## reaction Cu(acac)2* → Cu(CH3C(O)CHC(CH2)O)(acac)* + H* on Al-terminated θ-CuAl2(001) precovered with 2.7 CH3CH(CH2)CH3 per nm², 1.83 nm² cell, acac: acetylacetonate
harmonic transition-state theory on optB88-vdW//rev-vdW-DF2 results
remark: the same calculation in rev-vdW-DF2 missed its lab check on clean surfaces' barriers; the surface itself rearranges; the search may have missed a lower arrangement of the layer; may be too fast, as any rise to the separated fragments isn't counted
log10 γ (reaction probability per gas-phase collision with the surface, no blocking by the layer, 300 °C): 0.0